Calculations on SnBi2P2I2 (space group R3m) with r²SCAN+D3(BJ) yield a near-Fermi-level density of states (DOS, window half-width ≈ 0.2 eV) of 0.549 states/eV per atom.

Calculations on WMoS2Se2 (space group P3m1) (+1% uniaxial strain along [11-20]) with DFT (LDA) yield a volume per atom of 18.4 A^3/atom.